Computed values

PBEsol on HSE06 geometries gives Cu on Hf's site in HfZrO4 (space group Pc) (polar orthorhombic phase, Hf and Zr in alternate (001) planes, charge -1, spin 1, about C1 symmetry, nucleus: Zr with 7 O at 2.04 to 2.28 Å, 3.5 Å from the atom with the most spin) (remark: hardly checked against measurements for such a metal; the isotropic part lacks core polarization) an axial hyperfine parameter b of ⁹¹Zr (defined by A∥ = a + 2b) of -1.60 MHz.

DFT-HSE06 gives C on O's site next to interstitial H in monoclinic ZrO2 (space group P21/c) (charge 0, spin 1/2, on the O site with 3 Zr at a mean 2.09 Å, about C1 symmetry, nucleus: Zr with 6 O at 2.04 to 2.29 Å and 1 C at 2.33 Å, 2.33 Å from the atom with the most spin) (remark: this charge is never the stable one; the isotropic part lacks core polarization) an axial hyperfine parameter b of ⁹¹Zr (defined by A∥ = a + 2b) of -6.53 MHz.